Computed values

crystal, symmetry, case, method, remark, result
Hf₃Au₂CuAl₃(101̄0) surface, "P6̄2m, No. 189", 5.8 Å thick film, r2SCAN, -, density of states within about 0.2 eV of the Fermi level 0.806 states/eV per atom
Y₂ZnMnO₆, "C2/m, No. 12", "manganese-site vanadium, 1 in every 4 substituted", DD-PBE0, -, calculated widest gap near the Fermi level 2.278 eV; calculated gap between filled and empty levels 2.278 eV; net spin moment of the cell 10 μB; largest spin moment on one atom 2.660 μB
CaMg3, P63/mmc, "Sr substituting for Ca, 1 in 12", HSE06, -, density of states within about 0.4 eV of the Fermi level 0.489 states/eV per atom
TaIrSi, Pnma, "Sb substituting for Si, 1 in 8", vdW-DF3-opt1, -, density of states within about 0.4 eV of the Fermi level 0.370 states/eV per atom
BaRu₂Ge₂(100) surface, "Fddd, No. 70", 9.5 Å thick film, MACE-MPA-0 (machine-learned potential), -, surface energy 1.2 J/m²
BaSrRu2O6, I-42m, "(100) surface, 11.1 Å film", r2SCAN, -, surface energy 1.3 J/m²
Cu₂MnGeSe₄, "I4̄2m, No. 121", -, HSE06, -, largest spin moment on one atom 4.516 μB
MgZn₄CdHg₄Se₄Te₆, "P1, No. 1", -, HSE06, doubtful: it includes the strain energy of another functional's geometry, energy of mixing from Zn2CdHg2Se2Te3 and MgZn2Hg2Se2Te3 in the P1 structure -2.716 meV/atom
Ga₂AlBAs₄, "P4̄2m, No. 111", "neutral arsenic vacancy (VAs), pure-element reservoirs, 64-atom supercell", r2SCAN, doubtful, defect formation energy 3.0 eV
CdInAsS, "R3m, No. 160", "cadmium-site zinc (ZnCd), 1 in every 7 substituted", HSE06, -, calculated widest gap near the Fermi level 0.875 eV; calculated gap between filled and empty levels 0.875 eV
Ta4CdRh11, Amm2, close pair, r²SCAN+SOC, -, density of states within about 0.4 eV of the Fermi level 0.531 states/eV per atom
MgCdSeTe, "Cc, No. 9", -, r2SCAN, -, hole mass (harmonic mean over directions) 0.399 m_e
TaPt(100) surface, "Pmma, No. 51", 11.5 Å thick film, r2SCAN, -, work function 4.9 eV
Cs2CaClI3, Immm, "(010) surface, 6.0 Å film", HSEsol, -, ionization potential 6.5 eV
CsTe, "Pbam, No. 55", "tellurium-site phosphorus (PTe), 1 in every 16 substituted", PET-OMat-S+D3(BJ) (machine-learned potential), -, substitution energy 1.8 eV
Ta₄Cr₃, "P6/mmm, No. 191", "neutral chromium vacancy (VCr), 28-atom supercell", r2SCAN, -, density of states within about 0.4 eV of the Fermi level 0.910 states/eV per atom